Calculations on CoRuIrMgC (Pmm2, orthorhombic) (SL with (m, n) = (2, 2)) with PBEsol yield a cell volume per atom of 12 Å³/atom.